{"formula": "SiC", "sg": "P63mc", "case": "interstitial Si at the C core of the basal 90° Shockley partial, 4H polytype, Burgers vector 1/3⟨1-100⟩, line along ⟨11-20⟩, glide plane (0001), core structure: glide set, with the single-period reconstruction, one defect per 12.3 Å of line", "xc": "r2SCAN meta-GGA", "remark": "this method missed its lab check in Si; may include the metastable core's own relaxation", "defect–dislocation interaction energy at EF = Eg/2 above the VBM, attraction counted as positive, charge 0 at the core and +2 in bulk [eV]": 6.44, "binding energy to the dislocation in charge state +1 (positive = attractive) [eV]": 7.02, "binding energy to the dislocation in charge state 0 (positive = attractive) [eV]": 7.44}